{"formula": "amorphous InGaZnO4", "case": "O atom (bonded to 1 Ga and 2 Zn; 3.71 Å from the defect) at interstitial H (charge -1; as a hydroxyl; nearest metals Zn at 2.4 Å, Zn at 2.4 Å, Zn at 2.5 Å, In at 2.7 Å and Ga at 2.8 Å)", "xc": "HSE06 on r2SCAN geometries", "remark": "such values missed their lab check; a learned potential made the glass; metals trap two of the electrons, and in HSE06 such forms are almost never as stable as charge +1; includes a lasting rearrangement of the glass", "C_Q (e²qQ/h) of ¹⁷O [MHz]": 4.70}